First-principles data

AcLaTl<sub>2</sub>Te<sub>3</sub>Se in Pm, No. 6 was studied in HSE06, where its K<sub>0</sub> equals 26 GPa.
Within MACE-MPA-0 (machine-learned potential), V<sub>4</sub>Mo<sub>4</sub>Cr in I4/mmm, No. 139 is found to have an enthalpy of formation of -0.09 eV/atom.
ScBi<sub>3</sub>Se<sub>6</sub>(010) surface in P2<sub>1</sub>/m, No. 11 (8.0-Å-thick slab) was studied in HSE06, where its ionisation energy equals 5.68 eV.
Within HSE06, neutral zinc on the magnesium site (ZnMg) (next to 1 Ir, 3 Mg and 12 Zn) in Mg<sub>3</sub>IrZn<sub>8</sub> in P3m1, No. 156 (36 atoms per supercell, pure elements as reference) (remark: doubtful: it includes the strain energy of another functional's geometry) is found to have an energy of formation of 0.62 eV.
Oxygen-site boron (BO) (site 2 of 2) in KSrNb<sub>2</sub>O<sub>6</sub> in Cmmm, No. 65 (substituted fraction x = 1/18) was studied in r²SCAN, where its density of states within about 0.4 eV of the Fermi energy equals 0.198 states/eV per atom.
Within HSE06, Ti<sub>3</sub>Ga(111) surface in Pm-3m, No. 221 (13.7-Å-thick slab) is found to have a work function Φ of 4.29 eV.
Within TASK, Y substituting for Th in ThFeH6 in R-3m (1 in 4) is found to have a total magnetization of the cell of 1.006 μB and a maximum site-projected spin moment of 0.465 μB.
A Cl substitutional on Se (site 4 of 4) in Pt$_3$SSe$_4$Te in P3m1, trigonal (1 out of 16) was studied in rVV10, where its ΔE<sub>sub</sub> equals 0.16 eV.
Within PBEsol, a (010)-cut slab of Ta<sub>3</sub>Mo<sub>2</sub>Rh (around 13 Å thick, {110} surface in the parent cubic setting, substitutional Mn on the outermost Mo sites) is found to have a density of states within about 0.2 eV of the Fermi energy of 0.804 states/eV per atom.
The (010) surface of Ag2GeSiS4 in Pmn21 (12.8 Å film) was studied in r²SCAN, where its CBM depth below vacuum equals 3.64 eV.
Zirconium-site niobium (NbZr) in half-Heusler ZrPdGe (substituted fraction x = 1/8) was studied in HSE06, where its calculated max. energy gap near E<sub>F</sub> equals 0.914 eV and its calculated HOMO-LUMO gap equals 0.000 eV.
Within HSE06, Mg<sub>2</sub>NbIr in F-43m, No. 216 is found to have a calculated E<sub>g</sub> of 0.90 eV.
Within PBEsol, Ta<sub>5</sub>V<sub>3</sub>Mo<sub>4</sub>Os<sub>4</sub> in P-43m, No. 215 is found to have a volume of 15.2 Å³ per atom.
The (100) surface of LaAg2Al2 in I4/mmm (9.0 Å film) was studied in SOGGA, where its work function Φ equals 3.73 eV.
Within PBEsol, neutral nickel on the copper site (NiCu) in PtNiCu<sub>2</sub> in I4/mmm, No. 139 (32-atom host supercell) is found to have a spin polarisation near the Fermi level of -13.36 % and a maximum site-projected spin moment of 0.521 μB.
Within r²SCAN, arsenic-site germanium (GeAs) in Ba<sub>2</sub>Au<sub>2</sub>SnAs in P-6m2, No. 187 (substituted fraction x = 1/4) is found to have a length of lattice vector a of 4.625 Å, a length of lattice vector c of 9.727 Å, a doped-site bond distance d<sub>avg</sub>, averaged over the 3 nearest neighbours of 2.590 Å and a change in average atomic volume of 0.468 %.